When a substitutional Ti impurity at the Al site in AlSb (aluminum antimonide) is calculated with DD-RSH-CAM, the nearest-neighbour Ti–Sb distance, charge state 0 is 2.73 angstrom, the off-center distance of the Ti dopant, charge state 0 is 0.13 angstrom, the nearest-neighbour Ti–Sb distance, charge state -1 is 2.76 angstrom and the off-center distance of the Ti dopant, charge state -1 is 0.04 angstrom.